Crystal & Case & Functional & Remark & O 1s core-electron binding energy shift (ΔCEBE) relative to O bound to C in an isolated CO$_2$ molecule once the adsorbate-free substrate's work function is added [eV] & O 1s XPS shift due to initial-state effects, relative to C-bound O in CO$_2$ vapor, after adding the work function of the surface without adsorbate [eV] & Final-state term of ΔBE(O 1s) vs. O bonded to C in gas-phase CO$_2$, after adding the work function Φ of the adsorbate-free surface [eV] \\
\hline
Mo(110) (clean surface) & O atom (bonded to C, and to 2 Mo of the surface; one of 2 alike) of intact adsorbed CO2, areal coverage of 0.89 per square nanometer & r²SCAN ΔSCF on r²SCAN+rVV10 geometries & not checked against measurements; at best metastable, as a reacted form is lower & -5.81 & -0.82 & -4.99 \\